{"compound": "V4AuAlC2", "space_group": "P-6m2", "system": "(11-20) surface, 7.2 Å film", "method": "r2SCAN", "surface energy σ [J/m²]": 2.8}
{"compound": "NbRu3(1 0 0) surface", "space_group": "I4/mmm", "system": "film 7.7 angstroms in thickness", "method": "optB88-vdW", "remark": "doubtful: it includes the strain energy of another functional's geometry", "surface energy σ [J/m²]": 2.9}